Computed values

Cs3LiMoWO8 in P3m1 | AM05 | electron effective mass m* 2.86 m0
ZrCu2Ga in Fm-3m | PBEsol (remark: without LO-TO splitting) | highest optical phonon frequency at Γ 214 cm^-1
Y2LuAlO6 in R-3 | LDA (remark: doubtful: it includes the strain energy of another functional's geometry) | formation enthalpy -3.76 eV atom⁻¹
Zr3Ti3AgIn in R3 | HSE06 | formation enthalpy -0.04 eV atom⁻¹